First-principles data

crystal & space group & case & functional & remark & result & observed \\
\hline
Cd2HgSe3 & P3m1 & - & Stillinger-Weber (force field) & - & cell volume per atom 27.8 Å³/atom & - \\
GeSi3W2 & Pm & uniaxial [001] strain of +3%, laterally clamped & RPBE & - & density of states N(E) averaged over approximately EF ± 0.4 eV 0.167 states/eV per atom & - \\
N4Ti2VZr & P2/m & - & PBEsol & - & cell volume per atom 9.8 Å³/atom & - \\
BaSrAsI & R3m & - & PBEsol & - & density 4.707 g cm⁻³; mean nearest-neighbour distance 3.225 Å; unit-cell parameter a 4.668 Å; lattice constant c 23.94 Å; average of the 6 shortest interatomic distances from the As site 3.147 Å & - \\
H2KO3PS & Cm & under biaxial strain of +2% in the (100) plane & PBEsol & - & low-frequency dielectric constant 7.2 & - \\
B2Ga3P3Sb2 & R3m & - & PBE & - & unit-cell parameter a 3.814 Å; lattice constant c 47.67 Å; density 4.706 g cm⁻³; mean nearest-neighbour distance 2.270 Å; shortest Sb–neighbor distance in the first coordination shell 2.293 Å; maximum distance from Sb to its first-shell neighbors 2.665 Å & - \\
Sb2Te3 & - & atomically thin sheet, isotropic in-plane strain of -1.5% & PBE & - & mean nearest-neighbour distance 3.032 Å; thickness between the outermost atoms 7.508 Å; shortest Sb–neighbor distance in the first coordination shell 2.997 Å; maximum distance from Sb to its first-shell neighbors 3.174 Å & - \\
TiN & P63/mmc & - & LDA & - & enthalpy of formation -1.85 eV per atom & TiN (Fm-3m): formation enthalpy = -334 kJ/mol \\
SrAl2HfO6 & R32 & at 4 GPa & r2SCAN & - & unit-cell parameter a 5.221 Å; lattice constant c 12.65 Å; density 6.939 g cm⁻³; mean nearest-neighbour distance 1.942 Å; shortest Al–neighbor distance in the first coordination shell 1.839 Å; maximum distance from Al to its first-shell neighbors 1.943 Å & - \\
Cd6S4SeTe & P3m1 & - & Stillinger-Weber (force field) & without LO-TO splitting & maximum zone-center phonon frequency (no LO-TO splitting) 369 cm⁻¹ & - \\
pyrite-type P2Pt & Pa-3 & - & PBE & doubtful: it includes the strain energy of another functional's geometry & enthalpy of formation -0.71 eV per atom & - \\
α-NiS & P6_3/mmc & P-3m1 starting geometry & RPBE & doubtful: it includes the strain energy of another functional's geometry & enthalpy of formation -0.18 eV per atom & formation enthalpy = -92.8 kJ/mol (NiAs type, 298 K) \\